Calculations on ZrNbSi2 (Pmmm, no. 47) with DFT (r2SCAN) yield a density of states within about 0.2 eV of the Fermi level of 0.532 states/eV per atom and a mean Fermi velocity of 5.526 10⁵ m/s.